| Compound | System | Theory | Remark | Soft-mode frequency along a [cm-1] | Soft-mode frequency along b [cm-1] | Soft-mode frequency along c [cm-1] | Soft-mode share of the ionic permittivity along a | Soft-mode share of the ionic permittivity along b | Soft-mode share of the ionic permittivity along c |
|---|---|---|---|---|---|---|---|---|---|
| TiO$_2$/SnO$_2$ superlattice (anatase structure, (100) orientation) | 1 and 1 cation planes in turn, stress-free, space group Pmma, the ideal anatase cell's axes | LDA | the same calculation in r2SCAN+rVV10 missed its lab check | 127 | 41 | 406 | 0.58 | 0.41 | 0.85 |
| rock-salt-structured MgO with Mg-site Be substitution (1 in 16 f.u.) | (001) film clamped to the lattice of NbN, space group Cm, pseudocubic axes a ≤ b | PBEsol | the same calculation in r2SCAN+rVV10 missed its lab check; r2SCAN+rVV10 missed a lab check of how strain shifts anatase's soft mode | 275 | 275 | 474 | 0.10 | 0.10 | 0.15 |
| rutile TiO$_2$ supercell (16 formula units) containing 2 interstitial H plus 1 Mg substituting for Ti | lowest-energy config. found, stress = 0, SG P$\bar{1}$, ideal rutile axes a ≤ b | LDA | the same calculation in r2SCAN+rVV10 missed its lab check; the rutile cell can't hold a distortion that may lower it; functionals disagree on whether it's polar; undoped rutile TiO2 comes out much too soft | 149 | 77 | 73 | 0.17 | 0.11 | 0.21 |
| anatase TiO2 with 2 Y for Ti and 1 O vacancy in 12 formula units | lowest arrangement found, stress-free, space group P1, the ideal anatase cell's axes a ≤ b | PBEsol | the same calculation in r2SCAN+rVV10 missed its lab check; the cell is polar, so this may be a frozen ferroelectric's response | 115 | 89 | 357 | 0.12 | 0.10 | 0.17 |